Computed values

GGA-PBEsol gives the (101) facet of CoNiSi4 [#123] (9.2 Å film) a near-Fermi-level density of states (DOS, window half-width ≈ 0.2 eV) of 0.219 states/eV per atom.
GGA-PBE predicts that the (110) facet of B2 CoFe [#221] (7.9 Å film) has a near-Fermi-level density of states (DOS, window half-width ≈ 0.2 eV) of 0.619 states/eV per atom, a spin polarization near the Fermi level of -58.55 % and a largest single-site spin moment (m_max) of 2.905 Bohr magnetons.
r²SCAN predicts that SbTaSe4 [#8] has a near-Fermi-level density of states (DOS, window half-width ≈ 0.2 eV) of 0.283 states/eV per atom.
GGA-PBEsol predicts that CuO [#131] has a near-Fermi-level density of states (DOS, window half-width ≈ 0.2 eV) of 0.548 states/eV per atom and an average band velocity magnitude at E_F of 3.051 10⁵ m/s.
GGA-PBEsol gives the (110) facet of HfTa2C3 [#139] (6.7 Å film) a near-Fermi-level density of states (DOS, window half-width ≈ 0.2 eV) of 0.217 states/eV per atom.
GGA-PBE gives the (001) facet of Si2C [#227] (6.1 Å film) a near-Fermi-level density of states (DOS, window half-width ≈ 0.2 eV) of 0.355 states/eV per atom.
GGA-PBEsol gives the (111) facet of face-centered cubic Pd (9.1 Å film) a near-Fermi-level density of states (DOS, window half-width ≈ 0.2 eV) of 2.353 states/eV per atom.
WC gives the (10-10) surface of Ti2HfCN2 [P-3m1] (5.3 Å film) a near-Fermi-level density of states (DOS, window half-width ≈ 0.2 eV) of 0.521 states/eV per atom.